First-principles data

formula	system	functional	remark	reaction barrier measured from the adsorbed reactant [eV]
reaction Rh(MeCp)(chd)* → Rh(cyclo[C(CH2)CHCHCHCH])(chd)* + H* on Rh(100)	chd: 1,3-cyclohexadiene	optB88-vdW//rev-vdW-DF2	the same calculation in rev-vdW-DF2 missed its lab check; an adsorbed state has a lower form, perhaps behind a barrier	0.42